Computed values

crystal, space group, system, method, remark, result
Tb3SbO7, Cmcm, -, r2SCAN, 4f levels left out, energy above hull (E_hull) 0.0 meV atom⁻¹; density 8.03 g/cm3; energy of formation including the spin-orbit interaction -3.243 eV atom⁻¹
LaIr2GeP, P4/nmm, -, r2SCAN, -, DOS(E_F) 0.42 per eV per atom
CaPt2AlSn, P4/nmm, -, r2SCAN, "metallic, and in good metals electrons carry most of the heat", B/G ratio 5.04; speed of sound (longitudinal) 3.67 km/s; sound velocity v_T (shear mode) 1.45 km/s; average sound velocity 1.65 km/s; T_D 180 K; minimum lattice thermal conductivity κ_min 0.49 W/(m K)
AgInTeS4, Imma, -, r²SCAN shifted to the HSE06 gap, -, index of refraction along a at a wavelength of 589 nm 3.67; refractive index n along [010] at λ = 589 nm 4.25; index of refraction along c at a wavelength of 589 nm 3.89
Li3RhPa2Se6, C2/m, -, r2SCAN, -, atomic volume 21.2 Å³ per atom
Na4CoTeO6, P2/c, -, r²SCAN+U, -, θ_CW 4.5 K
Ba3Fe2Ta6O21, C2/c, -, r²SCAN+U, -, E(VB) − E(VB−1) in the spin channel of the valence-band maximum 0.01 eV
C16H17CuNO4S, P-1, -, r²SCAN+rVV10, -, average Bader volume of N 12.6 Å^3; average Bader volume of H 6.6 Å^3; average Bader volume of Cu 9.2 Å^3; average Bader volume of C 10.1 Å^3; average Bader volume of O 15.3 Å^3; average Bader volume of S 25.7 Å^3
Ba11Bi9O30, P-1, -, r2SCAN, -, electron occupation of the 2p subshell per oxygen atom 5.1; centre of gravity of the occupied O 2p states with respect to the Fermi energy -2.64 eV
Ni2RuRh2, P-3m1, -, r2SCAN, -, real part of the relative permittivity at 633 nm -31; imaginary part of the dielectric function at 633 nm 32
Yb, Im-3m, -, r2SCAN, -, ytterbium 5d density of states at the Fermi energy per eV per ytterbium atom 0.48; ytterbium 4f density of states at the Fermi energy per eV per ytterbium atom 0.44
LaY, R-3m, -, r2SCAN, -, shear modulus G 20.9 GPa; E-modulus 51.3 GPa; Poisson ratio 0.23; density 5.43 g/cm3; inverse volume compressibility 31.4 GPa; universal anisotropy index A^U 1.5
Ba3Ga2Ge4O14, P321, -, r2SCAN, -, formation energy from the elements -2.32 eV atom⁻¹
Zr6Rh5Au, Immm, -, r2SCAN, -, interband contribution to ε_2 at 3 eV 11; interband contribution to ε_2 at 5 eV 11
Sr2OTe, Cmcm, -, r²SCAN+rVV10 shifted to the HSE06 gap, -, theoretical onset–gap separation (E_onset − E_gap) 0.50 eV; optical absorption edge at 10 μm⁻¹ (direct transitions only) 3.81 eV; coefficient of direct absorption for 589 nm light 0.00 per μm; ideal solar conversion efficiency of a 0.5 micron thick PV cell without phonon-assisted absorption 5.1 %
Ru2TaSi, I4/mmm, -, r2SCAN, -, shortest Ru–Si distance 2.65 Å; shortest Ru–Ta distance 2.65 Å
Ca2Rh3IrGa4, P-4m2, 193Ir Mössbauer spectrum, r2SCAN, -, Ir isomer shift δ (vs. Ir metal) -0.02 mm/s
YHf2Pt2, I4/mmm, -, r2SCAN, -, shear modulus G 44.7 GPa; E-modulus 121 GPa; Poisson ratio 0.35; density 12.5 g/cm3; inverse volume compressibility 135 GPa; universal anisotropy index A^U 0.27
Rb2BiNpSe4, P2/m, -, r²SCAN+rVV10, -, energy above hull (E_hull) 0.0 meV atom⁻¹; cohesion energy 3.85 eV atom⁻¹; density 6.07 g/cm3; energy of formation including the spin-orbit interaction -1.290 eV atom⁻¹
Na2BaMn(PO4)2, P-3m1, -, r²SCAN+U, -, slope of ln(magnetic moment) vs. ln(volume) 0.02; inverse volume compressibility 85.7 GPa
GdCu4In, F-43m, -, r2SCAN, -, gadolinium 5d density of states at the Fermi energy per eV per gadolinium atom 0.041; gadolinium 4f density of states at the Fermi energy per eV per gadolinium atom 0.002; copper 3d density of states at the Fermi energy per eV per copper atom 0.007; indium 5s density of states at the Fermi energy per eV per indium atom 0.00; indium 5p density of states at the Fermi energy per eV per indium atom 0.056
La2CoNi3, R-3m, -, r2SCAN, -, average Bader volume of La 19.5 Å^3; average Bader volume of Ni 14.8 Å^3; average Bader volume of Co 14.7 Å^3
Zn2VO4, Imma, -, r²SCAN+U, -, net magnetic moment μ 0.00 μ_B/atom
Chevrel phase CdMo6Se8, -, -, r2SCAN, -, interband contribution to ε_2 at 0.5 eV 15; interband contribution to ε_2 at 0.75 eV 7.1; interband contribution to ε_2 at 1 eV 5.9; interband contribution to ε_2 at 1.25 eV 7.9; interband contribution to ε_2 at 1.5 eV 8.8; interband contribution to ε_2 at 2 eV 12
Sr2Sc2Sb2S, I4/mmm, -, r²SCAN+rVV10, -, absolute value of eQV_zz/h at the scandium nucleus 31.9 MHz; highest Sc NQR frequency 6.70 MHz; principal EFG component V_zz at the Sb site -2.06 ×10²¹ V/m²; EFG asymmetry parameter η at the Sb site 0.00; absolute value of eQV_zz/h at the antimony nucleus 27.0 MHz; highest Sb NQR frequency 8.10 MHz
Hf6MnRh5, Immm, -, r2SCAN, -, net magnetic moment μ 0.00 μ_B/atom
BaAg2Te2, I4/mmm, -, r²SCAN+rVV10, -, hole eff. mass (ab plane) 1.2 m₀; hole mass parallel to the c-axis 0.43 m₀
Cu2CoF6, Cc, -, r²SCAN+U, -, electron effective mass m* along a direction tilted 11° from the reciprocal axis a* 3.9 m₀; m_e*[010] 5.4 m₀; effective electron mass at 11° to the c direction 17 m₀
BaNd2In2O7, P4_2/mnm, -, r2SCAN, -, atomic volume 14.9 Å³ per atom
MgMnPt2, P4/mmm, -, r²SCAN with spin–orbit coupling, -, magnetic anisotropy constant K -1.01 MJ/m³; magnetocrystalline anisotropy (MCA) -0.38 meV per magnetic atom
La3MgAg4, P4/mmm, -, r2SCAN, -, atomic volume 25.3 Å³ per atom
TaAl2, Pnma, -, r2SCAN, -, ρλ along the worst axis 21.5 ×10⁻¹⁶ Ω m²